gas-phase reaction Ru(OH)₂Cl₂ + H₂O → Ru(OH)₃Cl + HCl by ωB97X-D3(BJ) => first reactant's reacting Ru–Cl bond length 2.18 Å, MBO of the reacting Ru–Cl bond in reactant 1 1.00, atomic charge of Ru in the first reactant from Hirshfeld population analysis 0.65 e, length of the reacting H–O bond in the second reactant 0.96 Å, Mayer's bond order for the reacting hydrogen-oxygen bond in the second-listed reactant 1.00